DFT results

HSE06 ΔSCF on r2SCAN+rVV10 geometries gives an N atom (in a molecule with no bond to the surface; bonded to C and Mo; one of 2 alike) of intact adsorbed Mo(NtBu)2(NMe2)2 on β-Si₃N₄(0001) termination carrying 6.0 NH₂ + 6.0 NH per nm² (adsorbate coverage of 0.67 per nm²) (remark: not checked against measurements) a core-level N 1s binding-energy shift (relative to N bonded to C and Mo in gaseous Mo(NtBu)2(NMe2)2) of -0.58 eV. optB88-vdW//rev-vdW-DF2 gives the reaction Rh(acac)(cod)* → Rh(cyclo[CH2CH2CHCHCH2CHCHCH])(acac)* + H* on Rh(211) precovered with 11.2 H per nm² (1.78 nm² cell, acac: acetylacetonate, cod: 1,5-cyclooctadiene) (remark: the same calculation in rev-vdW-DF2 missed its lab check on clean surfaces' barriers; any barrier to entering the layer is left out) an energy of the transition state relative to the gas-phase reactant of -1.09 eV.